Computed values

| Formula | Space group | System | Theory | Remark | Result |
|---|---|---|---|---|---|
| atomic H adsorbed on GaN(0001), with H on three in four of the top Ga atoms | - | coverage 0.95 per nm² | ωB97M-V//r²SCAN+rVV10 | not checked against measurements; the slab has an unscreened polarization field; at best metastable, as a reacted form is lower in r2SCAN+rVV10; a bond of the surface opens | adsorption energy (negative if bound) -0.89 eV; adsorption energy per half H2 molecule consumed, free H2 as reference 1.46 eV |
| amorphous HfO2 film with TiN(001) top and bottom electrodes and 5.2 × 10¹⁴ cm⁻² of extra oxygen | - | Ti atom (bonded to 5 N at 2.00 to 2.15 Å and 1 C at 2.15 Å; bonded to the added C; in the electrode's outer plane) at C on O's site (in the electrode's outer plane) in a stack | LAK ΔSCF on r²SCAN geometries | atoms' shifts narrowly missed their lab check; one small model of the interface; the stack has a lower, rebuilt form; includes a wider rearrangement of the stack; atoms move off their sites | Ti 2p3/2 binding energy relative to the Fermi level, calibrated to one measured line 455.41 eV; ΔBE of Ti 2p (reference: mean line inside the electrode, defect absent) 0.48 eV |
| alpha-quartz SiO2 | P3221 | Se on O's site, net spin 1 μB at charge -1 and 0 μB at charge -2, in a metastable form at charge -1 | DD-r²SCAN | one charge is never the lowest (negative U); such barriers missed their lab check, and real ones can be far lower | ΔE_b for electron capture, q = -1 (classical, from potential energy curves along the configuration coordinate) 1.37 eV; Marcus barrier for electron capture in charge state -1 1.33 eV |
| amorphous InGaZnO4 of low density (5.53 g/cm³) | - | O atom (bonded to 1 In, 1 Ga and 1 Zn; 2.05 Å from the defect) at interstitial H (charge +1; as a hydroxyl; nearest metals Ga at 2.4 Å, In at 2.7 Å, Ga at 2.8 Å, Zn at 2.9 Å and In at 3.5 Å) | LAK on r²SCAN geometries | such values missed their lab check; a learned potential made the glass; the sign means little, as η is near 1 | ¹⁷O NMR quadrupolar coupling parameter C_Q -3.72 MHz |
| Si(nPr)(OMe)3 adsorbed on Ru(0001), with a quarter layer of O in hcp hollows (2×2) | - | coverage 0.57 per nm², intact | rev-vdW-DF2 | - | shortest O_ads–Ru_surf bond distance 2.35 Å |
| pre-reaction complex of the gas-phase oxidative addition Co(CO)3 + NH3 → CoH(NH2)(CO)3 | - | doublet | ωB97X-D3(BJ) | - | scissile N–H bond distance 1.02 Å; N-H MBO (bond broken on reaction) 0.98; Co–N distance (bond formed in the reaction) 2.10 Å; Mayer bond order (MBO) of the Co–N bond created during the reaction 0.31; Co–H distance (bond formed in the reaction) 2.64 Å; Mayer bond order (MBO) of the Co–H bond created during the reaction 0.00 |
| gas-phase dissociative electron attachment e⁻ + InH(NEt2) → In(NEt2) + H⁻ | - | - | ωB97M-V//ωB97X-D3(BJ) | not checked against measurements | thermochemical threshold E_th(0 K) 0.30 eV |
| m-HfO2(001) with 7.6 bridging OH nm⁻², after F substitution of 0.9 OH nm⁻² | - | reaction OH(surface) + HF(g) → F(surface) + H2O(g), 1.05 nm² cell | r²SCAN+rVV10 | not checked against measurements | mean energy of reaction for building up this coverage from zero -0.46 eV |